Computed values

Formula  Space group  Theory  Remark  Result
NiAgZn2  P4/mmm  DFT-r2SCAN  -  unscreened plasma energy of the conduction electrons 7.67 eV; minimum unscreened ħω_p over polarizations 7.26 eV; energy of the lowest plasmon mode 10.48 eV; plasmonic quality factor −ε_1/ε_2 at 633 nm 1.0; solar absorptance of an opaque sample 30 %; visible light transmission (VLT) through a 10 nm film 45 %
orthorhombic TiTa2B4  Immm  DFT-r2SCAN  metallic, and in good metals electrons carry most of the heat  electronic part of the thermal conductivity at 300 K derived from the electrical resistivity via the W–F law 78 W/mK; ratio of bulk modulus to shear modulus 1.20; P-wave velocity V_P 7.53 km/s; transverse speed of sound 4.73 km/s; average acoustic velocity 5.21 km/s; θ_Debye 718 K; lower limit of lattice thermal conductivity 2.0 W/mK
Ba2SrBiO6  P-31c  DFT-r2SCAN  -  calculated VBM-to-CBM gap of the insulating spin channel 2.78 eV
tetragonal Sr2RuGaN  P4/mmm  DFT-r2SCAN  -  number of electrons in occupied 4d states per Ru atom 7.1; barycentre of the filled part of the Ru 4d band referenced to the Fermi energy -2.02 eV; number of electrons in occupied 4s states per Ga atom 1.7; barycentre of the filled part of the Ga 4s band referenced to the Fermi energy -5.97 eV; number of electrons in occupied 4p states per Ga atom 2.6; barycentre of the filled part of the Ga 4p band referenced to the Fermi energy -1.32 eV
orthorhombic Hf4Ru3Rh  Pmmm  DFT-r2SCAN  -  L* value 73; a* value 2; CIELAB b* 3; chroma in the CIE L*a*b* colour space 4
NaBa2AlP3  C2/m  r²SCAN+rVV10 shifted to the HSE06 gap  -  calculated absorption onset relative to the band gap 0.93 eV; lowest photon energy with direct absorption coefficient α_dir ≥ 10 μm⁻¹ 2.51 eV; direct-transition absorption coefficient α(589 nm) 4.2 per μm; theoretical maximum power conversion efficiency of a 0.5 μm thick solar cell from direct absorption 15.3 %
RhAl2  Fd-3m  DFT-r2SCAN  -  mean Bader charge on rhodium atoms -3.56 e; mean Bader charge on aluminum atoms 1.78 e
trigonal Hf2Ni4ZnAl  P-3m1  DFT-r2SCAN  -  second-order elastic constant C11 257 GPa; second-order elastic constant C12 134 GPa; second-order elastic constant C13 117 GPa; second-order elastic constant C33 260 GPa; second-order elastic constant C44 62.9 GPa; second-order elastic constant C14 7.8 GPa
Y2FeCo3  P63/mmc  DFT-r2SCAN  -  real permittivity ε′ at 633 nm -4.0; imaginary part of the relative permittivity at 633 nm 23
Sc5Sb4S  I4/mmm  DFT-r2SCAN  -  average interband ε₂ between 800 and 2500 nm 13
Ce2Co4GeP3  P-4m2  DFT-r2SCAN  -  d_NN(Co–P) 2.26 Å; d_NN(Co–Ge) 2.30 Å; d_NN(Ce–Co) 2.99 Å
MnPd9In2  P4/mmm  DFT-r2SCAN  -  number of electrons in occupied 5p states per In atom 1.9; barycentre of the filled part of the In 5p band referenced to the Fermi energy -3.66 eV
RbTlClF  P3m1  r²SCAN+rVV10  -  valence-band separation E_v1 − E_v2 0.86 eV
tetragonal BaCdPF  P4/nmm  r²SCAN shifted to the HSE06 gap  -  calculated absorption onset relative to the band gap 0.54 eV; lowest photon energy with direct absorption coefficient α_dir ≥ 10 μm⁻¹ 2.90 eV; direct-transition absorption coefficient α(589 nm) 0.037 per μm; theoretical maximum power conversion efficiency of a 0.5 μm thick solar cell from direct absorption 10.7 %
monoclinic C6H8Cl2CuN2  C2/m  r²SCAN+rVV10 shifted to the HSE06 gap  -  lowest photon energy with direct absorption coefficient α_dir ≥ 1 μm⁻¹ 3.34 eV; calculated absorption onset relative to the band gap 0.04 eV; lowest photon energy with direct absorption coefficient α_dir ≥ 10 μm⁻¹ 3.35 eV; direct-transition absorption coefficient α(589 nm) 0.00 per μm; theoretical maximum power conversion efficiency of a 0.5 μm thick solar cell from direct absorption 1.0 %
monoclinic ordered Cd0.5Zn0.5Te  Cm  DFT-HSE06  -  calculated minimum direct energy gap 1.84 eV; calculated fundamental gap including spin–orbit effects 1.55 eV; calculated smallest direct gap including spin–orbit coupling (SOC) 1.55 eV